DFT results

[r²SCAN molecular dynamics] antimony telluride (Sb2Te3), lattice Sb atom given an initial recoil energy, quintuple-layer tetradymite, 6 bonded Te, 140 atoms at 0 K with the r2SCAN+rVV10 lattice, PKA direction roughly 3° from [10-10], 42° from pointing at a bonded neighbour, its line passing 2.1 Å from the Te atom 2.4 Å ahead (remark: not checked against measurements; from the kinematics of one head-on collision with a free atom): E_min of H ions to transfer Ed (any surviving defect) = 292 eV, E_min of He ions to transfer Ed (any surviving defect) = 77.2 eV, E_min of B ions to transfer Ed (any surviving defect) = 31.8 eV, E_min of F ions to transfer Ed (any surviving defect) = 20.4 eV, E_min of Ar ions to transfer Ed (any surviving defect) = 12.8 eV, E_min of As ions to transfer Ed (any surviving defect) = 10.1 eV